Calculated properties

crystal & case & functional & remark & d_min(Cr-Ru) at the Cr solute [Å] & Q_Bader(Cr solute) [e] & on-site moment of the Cr solute by Hirshfeld population analysis [μB] & site volume of the Cr solute from Voronoi tessellation [Å³] \\
\hline
chromium segregated at the Ru(0001)∥Ta-terminated WC-type TaN(0001) coincidence interface & optimal segregation site, A = 1.01 nm² per solute, coincidence lattice of 16:13 surface meshes, azimuthal rotation 13.9°, TaN strained by 2.2% and 2.2% & r2SCAN meta-GGA & an idealized interface, with no sites tried inside the TaN & 2.51 & 0.86 & 2.00 & 13.3 \\